| Crystal | System | Functional | Remark | Result |
|---|---|---|---|---|
| Pca2_1 ZrO$_{2}$ (110) slab in vacuum (8 cation layers) | polar along c, each face carrying 3 H$_{2}$O per 37 Å² surface cell | r2SCAN+rVV10 | not checked against measurements | avg. M–OH bond length (surface OH, bound to 3 cations) 2.29 Å; average Bader charge per surface OH group with 3 cation neighbors -0.70 e; average bond length of surface H$_{2}$O bonded to 1 metal atom 2.25 Å; average Bader charge per surface H$_{2}$O with 1 cation neighbor -0.02 e |
| WCl$_{5}$ on an otherwise clean Ru(0001) surface | coverage 0.99 per nm², reacted: split into WCl3 (on Ru) and 2 × Cl (on Ru), 2 W-Cl bonds opened | vdW-DF2 | the same calculation in r2SCAN+rVV10 missed its lab check; other products may be lower | adsorption energy of the reacted state relative to the gas-phase molecule (negative if exothermic) -3.91 eV |
| the reaction Al(CH3)3Br* → Al(CH3)2Br* + CH3* on Al/Sc-terminated Al3Sc(111) | - | harmonic transition-state theory on optB88-vdW//rev-vdW-DF2 | the same calculation in rev-vdW-DF2 missed its lab check on barriers; an adsorbate has partly split; an earlier saddle may be higher | log10(k$_{f}$/s⁻¹) at 200 °C 8.2; log10(k$_{f}$/s⁻¹) at 300 °C 8.8; log10(k$_{f}$/s⁻¹) at 400 °C 9.3 |
| InGaZnO$_{4}$ (amorphous, low density, 5.53 g/cm³) | O atom (bonded to 1 In, 1 Ga and 2 Zn; to 1 Ga and 2 Zn without the defect; 3.53 Å from the defect) at an O vacancy (charge 0; the missing O was bonded to 1 In, 2 Ga and 1 Zn; nearest metals Ga at 1.7 Å, Zn at 1.8 Å, In at 2.4 Å, Ga at 2.5 Å and Ga at 3.4 Å) | DFT (r2SCAN) | such values missed their lab check; a learned potential made the glass; the sign means little, as η is near 1 | nuclear quadrupole coupling constant C_Q of ¹⁷O 3.20 MHz; EFG tensor asymmetry 0.95 |
| Ir(111) with 3.9×10¹⁴ F/cm² on its terrace | etch step *IrF + *F → IrF2(g) (the Ir is an adatom, and takes F from the terrace), 1.02 nm² slab cell | r2SCAN+rVV10 | not checked against measurements; a higher saddle may lie on the way; a structure isn't fully relaxed; the product is barely a minimum | reverse barrier from the adsorbed products 0.02 eV |
| Sc-doped wurtzite GaN with Sc on 8.33% of cation sites | film orientation (0001), +2% biaxial strain, single quasi-random Ga$_{44}$Sc$_{4}$N$_{48}$ supercell, lowest unconstrained path located for switching 48 formula units | r2SCAN+rVV10 | - | average volume per cation in the transition-state structure 23.99 Å^3; c/a ratio at the transition state 1.585; calculated band gap (at the transition state) 2.15 eV |
| GaN | Pt incorporated on the Ga sublattice | G0W0 from r2SCAN + r2SCAN relaxation energies | spin-orbit coupling matters here, and is left out; less sure for a partly filled d or f shell; a charge may not be stable; an unsure finite-size correction; the host's gap may be too narrow; not converged with the cell's size; not checked against measurements | (2+/3+) thermodynamic transition level above the valence band edge -0.02 eV |
| Al(dmap)I adsorbed on Al/Ni-terminated NiAl(110) | dmap: 1-dimethylamino-2-propoxide | rev-vdW-DF2 | this method missed its lab check | formation energy (against Al(s), CH4(g), H2O(g), NH3(g), HI(g) and H2(g)) 0.03 eV |
| gas-phase reaction AlH2(NEt2) → AlH(NEt2) + H | - | a collision-limit estimate on PBE0-D3(BJ) | not checked against measurements | log10 of an upper bound on the high-pressure rate constant in s⁻¹ at 200 °C -20.1; log10 of an upper bound on the high-pressure rate constant in s⁻¹ at 300 °C -13.6; log10 of an upper bound on the high-pressure rate constant in s⁻¹ at 400 °C -9.1 |
| amorphous Ga2O3 | H atom (neighbours Ga at 1.64 Å (which has 4 O), Ga at 1.65 Å (4 O); nearest O at 2.19 and 2.21 Å) at interstitial H (charge -1; as H on metal; nearest metals Ga at 1.6 Å, Ga at 1.7 Å, Ga at 2.5 Å, Ga at 2.6 Å and Ga at 3.2 Å) | LAK on r2SCAN geometries | such values missed their lab check, which had only other elements; a learned potential made the glass; usually not the lowest form at this charge | ²H quadrupole coupling constant C_Q 0.109 MHz; EFG tensor asymmetry 0.05 |
| [Ru(NH$_{3}$)$_{5}$(H$_{2}$O)]²⁺(aq) + NH$_{3}$(aq) ⇌ [Ru(NH$_{3}$)$_{6}$]²⁺(aq) + H$_{2}$O | - | PBE0-D3(BJ)/SMD//B3LYP-D4 with no outer waters | the same calculation in ωB97M-V/SMD missed its lab check; the method's mean absolute error on like measurements is 8.8 log units | log10 K$_{assoc}$ at T = 25 °C 7.3 |
| the gas-phase ligand exchange Rh(CH2CHCH2)3 + Al(CH3)3 → Rh(CH2CHCH2)2(CH3) + Al(CH2CHCH2)(CH3)2 | - | PBE0-D3(BJ)//ωB97X-D3(BJ) | not checked against measurements | Δ$_{r}$H(298 K) 66.3 kJ/mol |